| crystal | space group | system | experiment | theory | computed minimum direct energy gap [eV] |
|---|---|---|---|---|---|
| monoclinic Hf2TiSe6 | C2/m | - | - | HSE06 | 0.743 |
| cubic Mg2Si | - | -1% [111] uniaxial strain | unstrained Mg2Si (Fm-3m): smallest direct gap 2.17 eV | r²SCAN0 | 3.528 |